| crystal | space group | case | method | remark | result |
|---|---|---|---|---|---|
| orthorhombic W3MoO12 | Pmm2, no. 25 | - | DFT (PBE) | - | longest distance from W to its first shell of neighbours 1.914 Å |
| orthorhombic Ta2AsP | Imm2, no. 44 | under biaxial strain of -2.25% in the (001) plane | DFT (PBE) | - | longest distance from As to its first shell of neighbours 2.615 Å; strain normal to the (001) plane 2.343 % |
| cubic Mn3ZnN | Pm-3m, no. 221 | - | DFT (PBE) | not the ground state; without LO-TO splitting | top optical phonon 622 cm-1 |
| monoclinic RbFeTe2 | C2/c, no. 15 | - | WC | - | largest spin moment on one atom 2.837 μB |
| hexagonal Ru6Ge2Si | P-6, no. 174 | - | DFT (r2SCAN) | - | density of states within about 0.2 eV of the Fermi level 0.714 states/eV per atom |
| NaLiBi2F12 | R-3m | - | HSE06@PBE | - | theoretical band gap 4.69 eV |
| Mg2MnO4 | Pbam | - | PBE+U | - | largest spin moment on one atom 3.150 μB |
| tetragonal Nb5Ge3 | - | under biaxial strain of -3% in the (110) plane | DFT (PBE) | - | strain normal to the (110) plane 2.322 % |